FeCoB (Fmmm), (111) surface
functional: r2SCAN meta-GGA
work function: 4.38 eV

In4Bi3 (P21/m), (010) surface
functional: r²SCAN+rVV10
work function: 4.10 eV